Computed values

Formula & Symmetry & Method & Remark & Highest Γ-point phonon frequency [cm⁻¹] \\
\hline
TaNbWC3 & I4mm, no. 107 & PET-MAD-S 1.6 (machine-learned potential) & without LO-TO splitting & 617 \\